DFT results

ordered BiSbS1.5Te1.5, neutral Bi-on-Te antisite defect (next to 2 Bi and 1 Sb) in a sheet, 20-atom cell, from the pure elements / LDA (remark: doubtful: it includes the strain energy of another functional's geometry) / formation enthalpy 1.13 eV
Ca1 Co1 O1 S1 [Cmc21], neutral H at an interstitial site, 32-atom cell / r2SCAN / total magnetic moment per cell 1 μB / max. atomic spin moment ms 2.266 μB